Computed values

crystal & case & method & remark & ⁶⁷Zn quadrupole coupling constant (C_Q) [MHz] \\
\hline
underdense amorphous InGaZnO$_{4}$ of density 4.75 g/cm³ & Zn atom (bonded to 4 O; 3.71 Å from the defect) at an O vacancy holding one H (charge +1; as H on metal; the missing O was bonded to 2 Ga and 1 Zn; nearest metals Zn at 2.0 Å, Ga at 2.5 Å, Ga at 3.3 Å, In at 3.6 Å and In at 3.7 Å) & HSE06 on r2SCAN geometries & such values missed their lab check; a learned potential made the glass; includes a lasting rearrangement of the glass; the sign means little, as η is near 1 & -29.4 \\